Compound  Symmetry  System  Functional  Average volume per atom [Å^3/atom]
BaSrIrO4  I4mm  -1.5% uniaxial strain along [100]  MACE-MPA-0 (machine-learned potential)  15.0
Mg2Cd4S3Se3  No. 156  at 2 GPa  PET-MAD-S 1.6 (machine-learned potential)  25.3
ordered Ge0.75Si0.25O2  No. 148  +0.8% uniaxial strain along [1-100]  DFT (PBEsol)  8.4
Nb3Cr2N5  No. 12  -  MACE-MPA-0 (machine-learned potential)  10.2
Ba2SnTiO6  P4/mmm  -  rigid-ion Morse (force field)  13.4
ScGa2Al3N6  No. 156  -  r2SCAN meta-GGA  11.4
ZrNb3  Cmmm  +1.2% biaxial strain in the (001) plane  DFT (PBEsol)  18.6
CsTlP2S6  No. 44  -1.2% biaxial strain in the (100) plane  PET-OMAD-S (machine-learned potential)  26.3
ordered SnGe0.5Si1.5As4  No. 6  -  DFT (PBEsol)  24.5
Al2AsN  No. 115  -  DFT (PBE)  16.0
InGa2P3  No. 8  -  PET-MAD-S 1.6+D3(BJ) (machine-learned potential)  21.7
NbTi3Si8  No. 25  -  DFT (PBEsol)  14.1